melt-quenched amorphous InGaZnO4 (quench rate 3 K/ps), O atom (bonded to 2 In and 2 Zn; 3.64 Å from the defect) at interstitial H (charge -1; as a hydroxyl; nearest metals Zn at 2.3 Å, Zn at 2.5 Å, In at 2.6 Å, In at 2.6 Å and Ga at 3.0 Å) by DFT-r2SCAN (remark: not checked against measurements; a learned potential made the glass; it may ionize in a larger cell; metals trap two of the electrons, and in HSE06 such forms are almost never as stable as charge +1; without the cell's charged background, about 0.2 eV higher per unit of positive charge; with the core hole its sign may differ) → O 1s binding energy shift in the initial-state approximation, relative to the O mean in the pristine film 0.21 eV, initial-state contribution to the O 1s binding energy shift, referenced to the same atom with no defect present 0.26 eV